compound	system	functional	remark	core-level Hf 4f7/2 binding energy (from the vacuum level of the adsorbate-free surface, calibrated to one measured line) [eV]
F-terminated m-HfO2(-111) (18.3 F nm⁻²)	surface Hf atom (bonded to 4 F and 4 O; 2.3 Å below the adsorbate-free surface's top heavy atom; one of 4 alike) beside intact adsorbed NMe3, coverage 0.76 per nm²	r2SCAN ΔSCF on r2SCAN+rVV10 geometries	its lab check passed, but had no case like this; the surface is metastable, as it has a lower form; its calibration, in a metal, may not carry over; a bond of the surface opens; less sure for a transition metal in a compound	24.80